Within transition-state theory on optB88-vdW//r2SCAN+rVV10, H2 adsorbed on a full inhibitor layer of HCOOH (bound by HCOOH + OH* → CHO2* + H2O; 4.1 per nm²) on amorphous SiO2 with 4.1 OH per nm² (1.45 nm² cell) (remark: r2SCAN+rVV10 missed its lab check on layers' densities and losses; one patch of a glass that a learned potential made; the slab has a lower form) is found to have a Arrhenius activation energy of molecular desorption (250 °C) of 0.04 eV, a log10 of the rate constant of molecular desorption in s⁻¹ (150 °C) of 12.2, a log10 of the rate constant of molecular desorption in s⁻¹ (250 °C) of 12.3, a log10 of the rate constant of molecular desorption in s⁻¹ (350 °C) of 12.4 and a log10 of the rate constant of molecular desorption in s⁻¹ (450 °C) of 12.4.
Tricarbonyl(cycloheptatriene)molybdenum adsorbed on a full inhibitor layer of acetylacetone (enol) (bound by Hacac + NH2* → C5H7O2* + NH3; 3.4 per nm²) on amorphous Si3N4 with 4.3 NH2 and 4.3 NH per nm² (1.16 nm² cell) was studied in transition-state theory on HSE06-D3(BJ)//r2SCAN+rVV10 (remark: not checked against measurements; one patch of a glass that a learned potential made; the slab has a lower form; with estimated vibrations), where its Arrhenius activation energy of molecular desorption (250 °C) equals 0.54 eV, its log10 of the rate constant of molecular desorption in s⁻¹ (150 °C) equals 11.5 and its log10 of the rate constant of molecular desorption in s⁻¹ (250 °C) equals 12.8.
Within transition-state theory on rev-vdW-DF2//r2SCAN+rVV10, methoxo(methyl)bis(methylcyclopentadienyl)hafnium adsorbed on amorphous WO3 with 4.1 OH per nm² (a model of tungsten's native oxide) (1.46 nm² cell) (remark: not checked against measurements; one patch of a glass that a learned potential made) is found to have a Arrhenius activation energy of molecular desorption (250 °C) of 1.02 eV, a log10 of the rate constant of molecular desorption in s⁻¹ (150 °C) of 9.0, a log10 of the rate constant of molecular desorption in s⁻¹ (250 °C) of 11.4 and a log10 of the rate constant of molecular desorption in s⁻¹ (350 °C) of 12.9.
Methoxo(methyl)bis(methylcyclopentadienyl)hafnium adsorbed on a full inhibitor layer of bis(dimethylamino)dimethylsilane (bound by SiMe2(NMe2)2 + H* → SiC4H12N* + C2H7N; 1.7 per nm²), less one molecule per cell, on amorphous HfO2 with 6.7 OH per 100 Å² of surface (A = 1.19 nm² per cell) was studied in transition-state theory on optB88-vdW//r2SCAN+rVV10 (remark: not checked against measurements; one patch of a glass that a learned potential made; with estimated vibrations), where its Arrhenius activation energy of molecular desorption (250 °C) equals 1.59 eV, its log10 of the rate constant of molecular desorption in s⁻¹ (150 °C) equals -0.2, its log10 of the rate constant of molecular desorption in s⁻¹ (250 °C) equals 3.4 and its log10 of the rate constant of molecular desorption in s⁻¹ (350 °C) equals 5.9.
MoO2Cl2 adsorbed on a full inhibitor layer of (dimethylamino)trimethylsilane (bound by SiMe3(NMe2) → SiC5H14N* + ½ H2; 2.0 per nm²) on pristine Mo(110) (A = 1.54 nm² per cell) was studied in transition-state theory on r2SCAN+rVV10 (remark: not checked against measurements; with estimated vibrations), where its Arrhenius activation energy of molecular desorption (400 °C) equals 1.84 eV, its log10 of the prefactor of molecular desorption in s⁻¹ (400 °C) equals 18.2, its log10 of the rate constant of molecular desorption in s⁻¹ (250 °C) equals 0.4, its log10 of the rate constant of molecular desorption in s⁻¹ (400 °C) equals 4.4 and its log10 of the rate constant of molecular desorption in s⁻¹ (550 °C) equals 6.9.
MoF6 adsorbed on a full inhibitor layer of ethanol (bound by EtOH + OH* → C2H5O* + H2O; 5.4 per nm²), less one molecule per cell, on amorphous Al2O3 with 7.2 OH per 100 Å² of surface (A = 1.11 nm² per cell) was studied in transition-state theory on r2SCAN+rVV10 (remark: not checked against measurements; one patch of a glass that a learned potential made; the slab has a lower form; with estimated vibrations), where its Arrhenius activation energy of molecular desorption (400 °C) equals 0.76 eV, its log10 of the prefactor of molecular desorption in s⁻¹ (400 °C) equals 18.3, its log10 of the rate constant of molecular desorption in s⁻¹ (250 °C) equals 10.9 and its log10 of the rate constant of molecular desorption in s⁻¹ (400 °C) equals 12.6.
Within transition-state theory on r2SCAN+rVV10, bis(ethylcyclopentadienyl)ruthenium adsorbed on a full inhibitor layer of acetylacetone (enol) (bound by Hacac + OH* → C5H7O2* + H2O; 2.0 per nm²), less one molecule per cell, on amorphous TiO2 with 4.1 OH per 100 Å² of surface (A = 1.46 nm² per cell) (remark: not checked against measurements; one patch of a glass that a learned potential made; with estimated vibrations) is found to have a Arrhenius activation energy of molecular desorption (250 °C) of 0.86 eV, a log10 of the prefactor of molecular desorption in s⁻¹ (250 °C) of 18.2, a log10 of the rate constant of molecular desorption in s⁻¹ (150 °C) of 7.9, a log10 of the rate constant of molecular desorption in s⁻¹ (250 °C) of 9.9 and a log10 of the rate constant of molecular desorption in s⁻¹ (350 °C) of 11.2.
Within transition-state theory on rev-vdW-DF2//r2SCAN+rVV10, (ethylcyclopentadienyl)(pyrrolyl)ruthenium adsorbed on O-covered TiN(111) (1 ML O in the sites the next N layer would occupy), 1/3 of the O carrying H (A = 0.93 nm² per cell) (remark: not checked against measurements) is found to have a Arrhenius activation energy of molecular desorption (250 °C) of 1.16 eV, a log10 of the rate constant of molecular desorption in s⁻¹ (150 °C) of 4.9, a log10 of the rate constant of molecular desorption in s⁻¹ (250 °C) of 7.5, a log10 of the rate constant of molecular desorption in s⁻¹ (350 °C) of 9.3 and a log10 of the rate constant of molecular desorption in s⁻¹ (450 °C) of 10.6.
Benzaldehyde adsorbed on pristine W(110) (A = 1.13 nm² per cell) was studied in transition-state theory on r2SCAN+rVV10, where its Arrhenius activation energy of molecular desorption (250 °C) equals 4.93 eV, its log10 of the prefactor of molecular desorption in s⁻¹ (250 °C) equals 20.0, its log10 of the rate constant of molecular desorption in s⁻¹ (150 °C) equals -38.7, its log10 of the rate constant of molecular desorption in s⁻¹ (250 °C) equals -27.5, its log10 of the rate constant of molecular desorption in s⁻¹ (350 °C) equals -19.9 and its log10 of the rate constant of molecular desorption in s⁻¹ (450 °C) equals -14.4.
Within transition-state theory on optB88-vdW//r2SCAN+rVV10, tricarbonyl(trimethylenemethane)ruthenium adsorbed on a full inhibitor layer of butanethiol (bound by BuSH + OH* → C4H9S* + H2O; 3.0 per nm²), less one molecule per cell, on hydroxylated (-111) surface of monoclinic ZrO2, with 4.5 bridging OH groups per nm² (A = 1.33 nm² per cell) (remark: not checked against measurements; with estimated vibrations) is found to have a Arrhenius activation energy of molecular desorption (250 °C) of 1.10 eV, a log10 of the rate constant of molecular desorption in s⁻¹ (150 °C) of 4.9, a log10 of the rate constant of molecular desorption in s⁻¹ (250 °C) of 7.5 and a log10 of the rate constant of molecular desorption in s⁻¹ (350 °C) of 9.2.
Bis(ethylcyclopentadienyl)ruthenium adsorbed on pristine Ru(0001) (A = 1.01 nm² per cell) was studied in transition-state theory on r2SCAN+rVV10 (remark: crowded by its periodic images; the adsorbed molecule has a nearly broken bond), where its Arrhenius activation energy of molecular desorption (250 °C) equals 2.73 eV, its log10 of the prefactor of molecular desorption in s⁻¹ (250 °C) equals 18.4, its log10 of the rate constant of molecular desorption in s⁻¹ (150 °C) equals -14.2, its log10 of the rate constant of molecular desorption in s⁻¹ (250 °C) equals -7.9, its log10 of the rate constant of molecular desorption in s⁻¹ (350 °C) equals -3.7 and its log10 of the rate constant of molecular desorption in s⁻¹ (450 °C) equals -0.7.
Within transition-state theory on optB88-vdW//r2SCAN+rVV10, bis(ethylcyclopentadienyl)ruthenium adsorbed on a full inhibitor layer of bis(dimethylamino)dimethylsilane (bound by SiMe2(NMe2)2 + H* → SiC4H12N* + C2H7N; 1.4 per nm²), less one molecule per cell, on model native oxide of Cu: Cu2O(100), bridging OH coverage 5.6 per nm² (A = 1.43 nm² per cell) (remark: not checked against measurements; with estimated vibrations) is found to have a Arrhenius activation energy of molecular desorption (250 °C) of 1.32 eV, a log10 of the rate constant of molecular desorption in s⁻¹ (150 °C) of 2.4, a log10 of the rate constant of molecular desorption in s⁻¹ (250 °C) of 5.5 and a log10 of the rate constant of molecular desorption in s⁻¹ (350 °C) of 7.5.
Within transition-state theory on ωB97M-V//r2SCAN+rVV10, tricarbonyl(1,3-cyclohexadiene)ruthenium adsorbed on AlN(0001) fully covered by NH2 and NH3 in a 3:1 ratio, one per top Al site (A = 1.00 nm² per cell) (remark: not checked against measurements; the polar slab has an unscreened field) is found to have a Arrhenius activation energy of molecular desorption (250 °C) of 0.58 eV, a log10 of the rate constant of molecular desorption in s⁻¹ (150 °C) of 10.9, a log10 of the rate constant of molecular desorption in s⁻¹ (250 °C) of 12.2 and a log10 of the rate constant of molecular desorption in s⁻¹ (350 °C) of 13.1.
SiH2I2 adsorbed on a full inhibitor layer of butanethiol (bound by BuSH → C4H9S* + ½ H2; 6.1 per nm²), less one molecule per cell, on bare Cu(111) (1.48 nm² cell) was studied in transition-state theory on optB88-vdW//r2SCAN+rVV10 (remark: not checked against measurements; with estimated vibrations), where its Arrhenius activation energy of molecular desorption (400 °C) equals 0.76 eV, its log10 of the rate constant of molecular desorption in s⁻¹ (250 °C) equals 9.5, its log10 of the rate constant of molecular desorption in s⁻¹ (400 °C) equals 11.2 and its log10 of the rate constant of molecular desorption in s⁻¹ (550 °C) equals 12.2.